Calculated properties

When N on O's site next to interstitial Li in β-Ga2O3 (C2/m) (charge +1, spin 1/2, on the O site with 3 Ga at a mean 1.87 Å, about C1 symmetry, nucleus: Ga with 3 O at 1.83 to 1.86 Å and 1 N at 1.89 Å, 1.89 Å from the atom with the most spin) is calculated with PBEsol on HSE06 geometries (remark: the isotropic part lacks core polarization), the gallium-69 contact hyperfine constant is -114 MHz and the dipolar hyperfine coupling T(⁶⁹Ga) (A∥ = A_iso + 2T) is 2.75 MHz. When Mg on Ga's site next to Mn on Ga's site in wurtzite GaN (P63mc) (charge +1, spin 1, about Cs symmetry, nucleus: Ga with 4 N at 1.92 to 2.04 Å, 3.2 Å from the atom with the most spin, mean of 2 alike) is calculated with r²SCAN on HSE06 geometries (remark: the isotropic part lacks core polarization; in a test radical the isotropic part was over 25% off the all-electron value), the gallium-69 contact hyperfine constant is 27.7 MHz and the dipolar hyperfine coupling T(⁶⁹Ga) (A∥ = A_iso + 2T) is 2.18 MHz.